First-principles data

r2SCAN on r2SCAN+rVV10 geometries predicts that a free-standing (011) film of 3 cation layers cut from polar orthorhombic (Pca21) HfO2 (polar axis c, bare, faces named by its polarization as cut) (remark: not checked against measurements; the film left that phase as it relaxed, and what it became depends on the search) has an excess energy per surface area (mean of both faces, relative to the crystal) of 1.574 J/m², an energy relative to the bulk monoclinic (P21/c) phase of 1278.2 meV per cation and a vacuum level at the polarization's positive face minus that at its negative face of -1.48 eV.